formula	symmetry	system	functional	result
Ca4Po3Te	Pm-3m	-	PBEsol	V/N 33 Å³/atom
Cs6Fe2O5	Cm	Rb_Cs center (18-fold site), on 1 of 12 sublattice sites	TASK	total magnetization of the cell 0.000 μ_B; maximum atom-resolved spin moment 3.589 μ_B